First-principles data

Formula	Symmetry	Method	Theoretical band gap [eV]
CsRbKCrF6	F-43m	HSE06	6.00